Computed values

| Compound | Symmetry | System | Functional | Remark | Result |
|---|---|---|---|---|---|
| Hf4S4Se3Te | P3m1 | - | TPSS | - | average DOS within approximately ±0.4 eV of the Fermi level 0.199 states/eV per atom |
| Fe4Pt3Pd | P4/mmm, tetragonal | point defect V_Fe[0], periodic cell with 32 atoms | PBEsol | - | mean outward relaxation of the nearest neighbours around the defect -0.013 angstrom; largest displacement of a host atom 0.046 angstrom |
| Ta2MoAlN2 | P4/nmm | neutral Mo-on-Ta antisite (site 1 of 2), 48-atom cell | PBEsol | - | average DOS within approximately ±0.4 eV of the Fermi level 0.333 states/eV per atom |
| CaAu10Ag2 | P-1, triclinic | point defect Li_Ag, 1/4 substitution | HISS | doubtful | average DOS within approximately ±0.4 eV of the Fermi level 0.211 states/eV per atom |
| Rb4PtAs2(11-20) slab | R-3m, rhombohedral | 11.6-Å-thick slab | PBEsol | - | workfunction 2.19 eV |
| Ti3GaCN | P-3m1, trigonal | point defect V_Ti[0] (next to 3 N), pure-element reservoirs, 48-atom supercell | HSE06 | doubtful: it includes the strain energy of another functional's geometry | defect formation energy 2.98 eV |
| MgZr5ScSn | Amm2, orthorhombic | - | LDA | - | average DOS within approximately ±0.4 eV of the Fermi level 0.988 states/eV per atom; excess enthalpy over a mechanical mixture of P-6m2 MgZr6Sn and P-6m2 MgSc6Sn 9.900 meV per atom |
| Zn4SSe3 | Cm | neutral S vacancy, 32-atom cell, from the pure elements | r2SCAN+rVV10 | - | defect formation energy 4.15 eV |